First-principles data

Calculations on Cl<sub>4</sub>Cs<sub>6</sub>O [#167] ((0001)-plane biaxial strain: +2%, cell clamped out of plane) with HSE06@PBE yield a calculated band gap of 3.3 eV. Calculations on N<sub>2</sub>TaV [#123] (at p = 5 GPa) with PW91 yield an average DOS within approximately ±0.2 eV of the Fermi level of 0.720 states/eV per atom and a Fermi-surface average of v<sub>F</sub> of 4.896 10⁵ m/s.